* orthorhombic TiSi2 (titanium disilicide) [Fddd, orthorhombic], Fe_i: RPBE on r2SCAN geometries (remark: not checked against measurements) dissolution energy of Fe, referenced to bulk Fe 1.29 eV
* cubic ZrN (zirconium nitride) [Fm-3m, cubic], Ag_Zr, rich limits from the elemental reference phases or the onset of spontaneous vacancy formation, neglecting secondary compound phases: RPBE on r2SCAN geometries (remark: not checked against measurements) Ag impurity formation energy in the Zr-rich limit, referenced to bulk Ag 4.31 eV, Ag impurity formation energy in the N-rich limit, referenced to bulk Ag 2.34 eV
* interstitial Al in amorphous Mo2C, initially placed in the largest voids and relaxed, averaged over sites: r2SCAN (remark: not checked against measurements; a learned potential made the glass) dissolution energy relative to bulk Al 0.85 eV
* amorphous TiO2, one H2 molecule, at one cell's lowest site, centred 2.49 Å from the nearest atom of the undisturbed glass, closest contact H to O 2.33 Å: r2SCAN on r2SCAN+rVV10 geometries (remark: not checked against measurements; a learned potential made the glass) incorporation energy relative to the isolated gas species (negative if bound) 0.15 eV
* amorphous ZrO2 network, one N2 molecule, lowest-energy site in one cell, centered 2.21 Å from the nearest atom of the pristine glass, shortest contact N–O 2.24 Å: r2SCAN+rVV10 (remark: not checked against measurements; a learned potential made the glass; for the intact gas, which may also react with the glass) incorporation energy relative to the isolated gas species (negative if bound) 1.06 eV, ZPE correction to the solution energy 0.08 eV
* densified amorphous SiO2, one HCl molecule, at one cell's lowest site, centred 2.9 Å from the nearest atom of the undisturbed glass, closest contact H to O 2.03 Å: r2SCAN on r2SCAN+rVV10 geometries (remark: not checked against measurements; the glass is a bond-switching model; for the intact gas, which may also react with the glass) incorporation energy relative to the isolated gas species (negative if bound) -0.14 eV
* interstitial Rh in amorphous Al2O3, charge q = +2, EF − E_VBM = Eg/2, mean of the per-cell minimum-energy sites: r2SCAN+rVV10 on r2SCAN geometries (remark: not checked against measurements; a learned potential made the glass) dissolution energy relative to bulk Rh 3.56 eV, solution energy relative to an isolated Rh atom -2.22 eV
* amorphous HfSiO4, one H2O molecule, at one cell's lowest site, centred 2.44 Å from the nearest atom of the undisturbed glass, closest contact H to O 1.57 Å: r2SCAN on r2SCAN+rVV10 geometries (remark: not checked against measurements; a learned potential made the glass; bonds of the glass change; for the intact gas, which may also react with the glass) incorporation energy relative to the isolated gas species (negative if bound) -1.15 eV
* magnesium interstitial in amorphous hydrogenated silicon, 10 at.% hydrogen, charge q = +1, EF − E_VBM = Eg/2, mean of the per-cell minimum-energy sites: PBEsol on r2SCAN geometries (remark: not checked against measurements; a learned potential made the glass; charge or spin leaves the guest in some cells; the glass settled further in some cells; this method may prefer other sites) dissolution energy relative to bulk Mg 0.19 eV, solution energy relative to an isolated Mg atom -1.53 eV
* single Ru interstitial in amorphous SiOₓ, x = 1.5, charge q = +1, EF − E_VBM = Eg/2, mean of the per-cell minimum-energy sites: r2SCAN (remark: not checked against measurements; the glass is a bond-switching model) dissolution energy relative to bulk Ru 2.50 eV, solution energy relative to an isolated Ru atom -3.77 eV
* SiO2 (amorphous, Si:OH = 6:1, model formula Si36O75H6), one HF molecule, lowest-energy site in one cell, centered 1.65 Å from the nearest atom of the pristine glass, shortest contact H–O 1.55 Å: rev-vdW-DF2 on r2SCAN+rVV10 geometries (remark: not checked against measurements; the glass is a bond-switching model) incorporation energy relative to the isolated gas species (negative if bound) -0.64 eV
* cubic PtAl2 (platinum dialuminide) [Fm-3m, cubic], one C atom captured by the Al monovacancy, C next to 4 Al and 1 Pt, host Pt displaced off the lattice sites, including the vacancy's formation, C taken from diamond, removed Al referred to the pure element: PBEsol on rescaled r2SCAN geometries (remark: not checked against measurements) solution energy without ZPE correction 4.08 eV